{"formula": "rock-salt barium telluride", "sg": "#225", "case": "-2% biaxial strain in the (001) plane", "xc": "WC", "remark": "doubtful", "electron band mass [m_e]": 0.32}
{"formula": "indium fluoride", "sg": "#167", "xc": "GLLB-SC", "electron band mass [m_e]": 0.58}
{"formula": "calcium cyanamide", "sg": "#166", "case": "at 6 GPa", "xc": "r2SCAN", "remark": "doubtful", "electron band mass [m_e]": 0.58}
{"formula": "2H-aluminum nitride", "case": "+3% uniaxial strain along [11-20]", "xc": "PBE", "electron band mass [m_e]": 0.29}
{"formula": "cubic calcium fluoride", "case": "-1% biaxial strain in the (001) plane", "xc": "TPSS", "electron band mass [m_e]": 0.56}
{"formula": "PbZnS2", "sg": "P-4m2", "xc": "PBE", "electron band mass [m_e]": 0.35}
{"formula": "α-beryllium sulfate", "case": "-1.2% biaxial strain in the (001) plane", "xc": "GLLB-SC", "electron band mass [m_e]": 0.65}
{"formula": "cubic BaF2", "sg": "Fm-3m", "case": "at 5 GPa", "xc": "LAK", "electron band mass [m_e]": 0.50}
{"formula": "rorisite (CaFCl)", "sg": "P4/nmm", "xc": "AM05", "electron band mass [m_e]": 0.64}
{"formula": "MgZn2Se3", "sg": "#119", "xc": "PBE+U", "electron band mass [m_e]": 0.13}
{"formula": "rock-salt sodium chloride", "sg": "#225", "case": "at 6 GPa", "xc": "PBEsol", "electron band mass [m_e]": 0.37}
{"formula": "magnesium germanium nitride", "sg": "#166", "case": "+3% biaxial strain in the (0001) plane", "xc": "GLLB-SC", "electron band mass [m_e]": 0.21}